Computed values

At the r²SCAN level, a (11-21) slab of LaPt3Al2 (P6/mmm, no. 191) (terminated by half a layer of Pt, with LaPt2Al2 beneath) shows a vacuum work function of 3.94 eV.
At the r²SCAN level, a (110) slab of antiperovskite Mn3SnN (Pm-3m, no. 221) (MnSnN-terminated, with 2 Mn beneath) shows a vacuum work function of 4.36 eV.
At the r²SCAN level, a (0001) slab of hcp Ho (P63/mmc, no. 194) (Ho-terminated, with Ho beneath) shows a vacuum work function of 3.63 eV. Experimentally, Ho (P63/mmc) has a work function of 3.09 eV (thermionic).
According to r²SCAN, a (10-11) slab of 2H-AgNiO2 (P63/mmc, no. 194) (terminated by Ag (out of AgO), with O (out of AgO) and Ni beneath) has a vacuum work function of 4.66 eV.
According to r²SCAN, a (100) slab of cementite-type Cr3C (Cr-terminated, with C beneath) has a vacuum work function of 3.62 eV.
At the r²SCAN level, the (100) surface of Dy2CoGa8 (P4/mmm) (ending in Dy2CoGa3 over 5 Ga) shows a vacuum work function of 3.65 eV.
According to r²SCAN, a (100) slab of Ta4Nb5In (P4/mmm, no. 123) (Ta4In-terminated, with 5 Nb beneath) has a vacuum work function of 3.54 eV.
According to r²SCAN, a (010) slab of ZrGa2 (Cmmm, no. 65) (Ga-terminated, with Zr beneath) has a vacuum work function of 3.91 eV.
At the r²SCAN level, a (100) slab of LaCoIn5 (P4/mmm, no. 123) (terminated by half a layer of In, with LaCoIn2 beneath) shows a vacuum work function of 4.02 eV.
According to r2SCAN+rVV10, a (01-15) slab of Bi2Ge3Te6 (R3m, no. 160) (terminated by half a layer of Ge, with Ge, Te, Te, Bi and Te beneath) has a vacuum work function of 4.63 eV.
According to r²SCAN, the (101) surface of SrMg2PtAu (I4mm) (ending in half a plane of Sr over Mg) has a vacuum work function of 2.86 eV.
At the r²SCAN level, the (112) surface of La2CuAuAl6 (P4mm) (ending in 2 Al over La2Al4) shows a vacuum work function of 3.99 eV.
According to r²SCAN, a (001) slab of YPtGa (Pnma, no. 62) (Y-terminated, with Pt beneath) has a vacuum work function of 3.17 eV.
At the r²SCAN level, a (001) slab of ScMgNi (Cmcm, no. 63) (terminated by half a layer of ScMgNi, with ScMgNi beneath) shows a vacuum work function of 3.51 eV.
At the r²SCAN level, a (110) slab of skutterudite IrP3 (terminated by half a layer of P, with 2 P beneath) shows a vacuum work function of 5.04 eV.
At the r²SCAN level, a (10-11) slab of YCo12B6 (R-3m, no. 166) (terminated by half a layer of Y, with 2 Co beneath) shows a vacuum work function of 4.01 eV.
At the r²SCAN level, a (010) slab of LaRu2RhB2 (Cmmm, no. 65) (B-terminated, with 2 Ru beneath) shows a vacuum work function of 5.43 eV.
At the r²SCAN level, a (001) slab of Sc3CoIn2 (P4/mmm, no. 123) (Sc-terminated, with Co beneath) shows a vacuum work function of 3.35 eV.
According to r²SCAN, a (101) slab of ZnNi2O4 (I41/a, no. 88) (Ni-terminated, with Zn beneath) has a vacuum work function of 2.99 eV.
At the r²SCAN level, a (100) slab of CaAu5Zn (I-4m2, no. 119) (terminated by 2 Au, with CaAuZn beneath) shows a vacuum work function of 4.58 eV.
According to r²SCAN, a (211) slab of Ca4Rh3H12 (Im-3m, no. 229) (terminated by 3 H (out of 4 H), with Ca2Rh2 beneath) has a vacuum work function of 3.36 eV.
According to r²SCAN, the (0001) surface of Fe2Co2Ge (R-3m) (ending in half a plane of Ge over Co) has a vacuum work function of 4.73 eV.
At the r²SCAN level, the (10-10) surface of CeNi2Al3 (P6/mmm) (ending in Ni over 2 Al) shows a vacuum work function of 4.25 eV.
According to r²SCAN, a (001) slab of La2Y3Si4 (P21/c, no. 14) (Y-terminated, with La beneath) has a vacuum work function of 2.83 eV.